MnPtIn in P63/mmc, No. 194 | PBEsol | magnetic moment per atom: 1.31 μB per atom
Zn2Cr3FeO8 in C2/m, No. 12 | r2SCAN | magnetic moment per atom: 0.14 μB per atom